Formula, Symmetry, Theory, Mean As NN distance [angstrom]
Ba3In2As4, C2/m, r²SCAN, 2.681